Computed values

| formula | symmetry | system | functional | remark | result |
|---|---|---|---|---|---|
| wurtzite GaN | P63mc | Ge on N's site, net spin 2 μB at charge +1 and 1 μB at charge 0 | DFT (r2SCAN) | from an extrapolated curve; such barriers missed their lab check, and real ones can be far lower | classical capture barrier from the configuration-coordinate curves (electron capture at charge +1) 0.52 eV; classical capture barrier from the configuration-coordinate curves (hole capture at charge 0) 0.10 eV |
| Si | - | B(Si)-V(Si) associate, total spin moment of 1 μB in the 0 charge state and 2 μB in the -1 charge state | hybrid DFT (HSE06) | the spin is unsure; the carrier changes its orbital on the way; from an extrapolated curve; such barriers missed their lab check, and real ones can be far lower | classical capture barrier from the configuration-coordinate curves (electron capture at charge 0) 0.02 eV |
| beta-Si₃N₄ | - | O(N), N site surrounded by 3 Si atoms averaging 1.73 Å away, m_tot(q = 0) = 1 μB, m_tot(q = -1) = 0 μB | DFT (r2SCAN) | one charge is never the lowest (negative U); such barriers missed their lab check, and real ones can be far lower | classical capture barrier from the configuration-coordinate curves (electron capture at charge 0) 0.07 eV; Marcus capture barrier (electron capture at charge 0) 0.07 eV; Marcus capture barrier (hole capture at charge -1) 0.80 eV |
| monoclinic HfO2 | P21/c | Tc on Hf's site, net spin 1 μB at charge -4 and 0 μB at charge -5 | DD-r2SCAN | one charge is never the lowest (negative U); such barriers missed their lab check, and real ones can be far lower | classical capture barrier from the configuration-coordinate curves (electron capture at charge -4) 0.00 eV; Marcus capture barrier (electron capture at charge -4) 0.00 eV |
| monoclinic ZnGaInO₄ | P2/m | Li(Zn)-V(In) associate, cation-ordered model, 6-fold O-coordinated In site, mean neighbour distance 2.19 Å, spin moment 2 μB at charge 0 and 1 μB at charge -1 | HISS | the same atoms are lower as another defect; such barriers missed their lab check, and real ones can be far lower | classical capture barrier from the configuration-coordinate curves (electron capture at charge 0) 0.20 eV; Marcus capture barrier (electron capture at charge 0) 0.23 eV; Marcus capture barrier (hole capture at charge -1) 0.02 eV |
| bixbyite In₂O₃ | Ia3̄ | Fe(In), 6-fold O-coordinated In site, mean distance 2.18 Å, total magnetic moment 3 μB for q = +2 and 4 μB for q = +1, metastable configuration for q = +1 | HISS | a lower electronic state was found; the host also self-traps holes; such barriers missed their lab check, and real ones can be far lower | classical capture barrier from the configuration-coordinate curves (hole capture at charge +1) 0.05 eV; Marcus capture barrier (hole capture at charge +1) 0.07 eV |
| 4H-SiC | - | Feᵢ, net magnetization 0 μB (q = +2), 1 μB (q = +1), metastable geometry for q = +1 | HISS | a lower electronic state was found; from an extrapolated curve; such barriers missed their lab check, and real ones can be far lower | classical capture barrier from the configuration-coordinate curves (electron capture at charge +2) 2.04 eV |
| beta-Ga₂O₃ | C2/m | Te(O), O site surrounded by 3 Ga atoms averaging 1.91 Å away, m_tot(q = +5) = 1 μB, m_tot(q = +4) = 0 μB | DFT (r2SCAN) | it has rearranged away from the named sites; one charge is never the lowest (negative U); the same atoms are lower as another defect; an unsure charge correction; the host also self-traps holes; such barriers missed their lab check, and real ones can be far lower | classical capture barrier from the configuration-coordinate curves (hole capture at charge +4) 0.16 eV; Marcus capture barrier (hole capture at charge +4) 0.16 eV |